Simulation summary

r2SCAN-D4//ωB97X-D3(BJ) predicts that TiH → Ti + H (gas phase) (remark: not checked against measurements; a ground state's spin is unsure) has a bond dissociation energy at 0 K of 2.99 eV.